Compound; Space group; Case; Method; Remark; Result
Cl interstitial in 1:1:2 (In:Ga:Zn) amorphous In-Ga-Zn oxide; -; at a site where it rests at charge -1 as a chloride ion, with Cl bonded to Zn at 2.46 Å, Zn at 2.56 Å, Zn at 2.61 Å, In at 2.72 Å, Fermi level at the conduction band minimum, against ½Cl2; DFT-HSE06; "a learned potential made the glass; not checked against measurements; one site in one model"; E^f (q = -1) -0.79 eV
Si–O scission (cluster: Si(CH3)3-OSiH3, model for: low-k SiCOH, etchant: aq. F⁻); -; 3 further explicit waters, etchant at 1 mol/L, associative path; ωB97M-V/SMD//B3LYP-D4; this method missed its lab check; "electronic part (gas phase) of the Gibbs activation barrier at 25 °C -38.7 kJ mol⁻¹; implicit-solvent correction to the activation free energy at 25 °C 54.7 kJ mol⁻¹; ΔZPE‡ at 25 °C 11.0 kJ mol⁻¹; thermal enthalpy component of the free energy barrier at 25 °C -2.8 kJ mol⁻¹; entropy correction (-TΔS) to the Gibbs activation energy at 25 °C 61.6 kJ mol⁻¹"
Pca2₁ Hf0.5Zr0.5O2 with Y on 6.25% and Ta on 6.25% of the cation sites; -; (001) film at +2% biaxial strain, one quasi-random Hf14Zr14Y2Ta2O64 cell; r²SCAN+rVV10; not checked against measurements; "one third of the trace of the static dielectric tensor at fixed strain 26.2; out-of-plane static relative permittivity of the film, strain-clamped 26.8; orientationally averaged ε∞ 4.89; εaa(0) at fixed strain, a being the long axis 21.6; ε22^S (static) 30.4; static dielectric constant along the polar c axis at fixed strain 26.8"
tetragonal P42/nmc HfO2 with Ce substituting 6.25% of the cations; -; clamped to the polar phase's (111) plane at +3% biaxial strain, in its own lowest orientation, one quasi-random Hf30Ce2O64 cell; r²SCAN+rVV10; "not checked against measurements; the tetragonal cell is distorted, and is tetragonal only on average"; computed band gap (counting any defect levels) 2.41 eV
the reaction CNH* → CN* + H* on Si-terminated C49-TiSi2(021) (axes a < c < b); -; -; r²SCAN+rVV10//rev-vdW-DF2; the same calculation in rev-vdW-DF2 missed its lab check; activation energy from the adsorbed reactant 0.99 eV
*AlH2I → *AlH2 + *I on the Al/Ni-terminated NiAl(110) facet; -; -; RPBE//rev-vdW-DF2; this method puts whole depositions too far uphill; reaction energy at infinite separation of the adsorbed species 0.12 eV
amorphous HfO2 with 6.7 OH per nm², carrying the product of O-H* + RuO4 → O-RuO3(OH)*; -; H2 adsorbed, 1.19 nm² cell; HSE06-D3(BJ)//r²SCAN+rVV10; "not checked against measurements; one patch of a glass that a learned potential made"; adsorption energy for molecular (undissociated) adsorption, negative if favorable -0.15 eV
orthorhombic HfAl; Cmcm; randomly placed Hf vacancies, 6.2 per 100 lattice sites, or 12% of the Hf sites; DFT-PBEsol; -; "atomic RMSD from ideal lattice sites 0.16 Å; largest principal strain against the perfect crystal at equal volume (in any cell, uncertain by up to 2 points) 0.8 %"
In2O3 in the amorphous state; -; "O atom (bonded to 4 In; 2.84 Å from the defect) at an O vacancy holding one H (charge +1; as H on metal; the missing O was bonded to 4 In; nearest metals In at 2.0 Å, In at 2.5 Å, In at 2.6 Å, In at 3.0 Å and In at 3.7 Å)"; HSE06 on r²SCAN geometries; "such values missed their lab check; a learned potential made the glass"; ¹⁷O quadrupolar coupling constant C_Q 2.44 MHz
bare (100) face of TiN vs. amorphous Al2O3 with 7.2 OH per nm²; -; "initial uptake of MoOCl4 after the inhibitor pyridine (100 Pa; a layer with a one-molecule gap in each cell wherever it stays), precursor at 10 Pa"; transition-state theory on rev-vdW-DF2//r²SCAN+rVV10 (no better than guessing on published processes); "this method missed its lab check on sticking probabilities; first steps on ideal surfaces, not a film's selectivity; one patch of a glass that a learned potential made; the limits are for a further step that takes 1 s or no time; the slab has a lower form; this approach missed its lab check on selectivity; uptake on TiN(100) may be too high"; "lower bound of log10 of the TiN(100)-to-Al2O3 uptake-rate ratio at 400 °C -3.7; log10(r_TiN(100)/r_Al2O3) upper bound (400 °C) 0.0"
CH2CO adsorbed on Mo(321); -; -; r²SCAN+rVV10//rev-vdW-DF2; the same calculation in rev-vdW-DF2 missed its lab check; "adsorbate binding energy (negative = attractive) -3.30 eV; formation energy w.r.t. CH4(g) + H2O(g) + H2(g) 0.99 eV"
NH3⁺ + AlCl2 + 2e⁻ fragmentation channel of gas-phase AlCl2(NH3) under electron impact; -; -; r²SCAN-D4//ωB97X-D3(BJ); not checked against measurements; thermochemical reaction threshold ΔE(0 K) 11.13 eV